We ran r²SCAN on Pt₂AgS₃ (space group P-3m1) and found that its harmonic mean of the directional hole effective masses is 0.628 m_0, its Voigt–Reuss–Hill shear modulus is 23.97 GPa, its Hill Young's modulus E_H is 64.57 GPa, its second-order elastic constant C11 is 144.5 GPa, its second-order elastic constant C12 is 58.56 GPa and its second-order elastic constant C13 is 47.25 GPa. We ran r2SCAN+SOC on Hf replacing Ti (HfTi) in Ti₂WNi (space group Fm-3m) (1 out of 16) and found that its average DOS within approximately ±0.4 eV of the Fermi level is 0.637 states/eV per atom. We ran PET-MAD-S 1.6 (machine-learned potential) on RaCd₂Sb₂ (11-20) (space group P-3m1) (12.0 Å slab) and found that its E_surf is 0.5 J/m^2. We ran r2SCAN+SOC on Ga replacing Al (GaAl) in BaAl (space group R-3m) (1 out of 14) and found that its substitution energy E_sub is -0.5 eV. When a neutral Al vacancy (VAl) (site 2 of 5) in Ru₂Co₂PtAl₅ (space group P4mm) (40-atom supercell, elemental reference states) is calculated with PBEsol, the formation energy E_f is 4.0 eV. When TaNb5Mo6 (space group Immm) is calculated with HSE06 (remark: doubtful: it includes the strain energy of another functional's geometry), the ΔH_f is -0.1 eV/atom. When AgPbSeF (space group P4/nmm) is calculated with PBEsol, the ΔH_f is -1.0 eV/atom. We ran LDA on a neutral In vacancy in Cs2InF5 (space group P4/mmm) (32-atom cell, from the pure elements) (remark: doubtful: it includes the strain energy of another functional's geometry) and found that its formation energy E_f is 14.1 eV. We ran r2SCAN+rVV10 on Ag replacing Ni (Ag(Ni)) (site 1 of 5) in VNi₁₄Ga (space group P4/mmm) (1 out of 28) (remark: doubtful) and found that its average DOS within approximately ±0.4 eV of the Fermi level is 0.958 states/eV per atom, its spin polarisation in the vicinity of the Fermi level is -61.19 %, its total magnetic moment per cell is 11.65 μ_B and its maximum local spin moment is 0.940 μ_B. We ran PBEsol on HfPdZn₄ (110) (space group P4/mmm) (10.6 Å slab) and found that its WF is 4.4 eV. When Fe₃CoNi (space group R3m) is calculated with r²SCAN (remark: not the ground state; doubtful: it includes the strain energy of another functional's geometry), the ΔH_f is 0.1 eV/atom. We ran r²SCAN on YScInN₃ (010) (space group Pmmn) (7.1 Å slab) and found that its E_surf is 1.1 J/m^2.